Simulation summary

ZrPtSi₄ (Amm2) (at 6 GPa) was studied in PET-MAD-S 1.6 (machine-learned potential) (remark: doubtful: it relaxed to a cell whose proportions differ from the given one's by over 8%), where its volume equals 14.7 Å³/atom.